Simulation summary

compound	case	functional	d$_{min}$(Cr–O), q = -1 [Å]	Cr dopant offset from the lattice site at q = -1 [Å]	d$_{min}$(Cr–O), q = -2 [Å]	Cr dopant offset from the lattice site at q = -2 [Å]
zircon-type ZrSiO$_4$	chromium dopant on a silicon site	DFT-HSE06	1.81	0.00	1.90	0.00